First-principles data

Crystal, Case, Theory, Remark, Mean bond length of Ca [Å], Shortest bond of Ca [Å], Effective coordination number of Ca, Largest displacement of Ca from its ideal site [Å], Mean bond length of K [Å], Shortest bond of K [Å]
perovskite CaTiO3 with 4 K for Ca and 4 Nb for Ti in 8 formula units, "one quasi-random cell, stress-free, space group P1", r2SCAN+rVV10, not checked against measurements, 2.532, 2.375, 8.2, 0.45, 2.758, 2.549